First-principles data

DFT (r2SCAN) run on Ag2InBr5 (Cmcm) finished: hole mass (harmonic mean over directions) = 0.761 m_e
r2SCAN+D3(BJ)-ATM run on C6F4Cl2 (P21/c) (remark: doubtful) finished: hole mass (harmonic mean over directions) = 4.852 m_e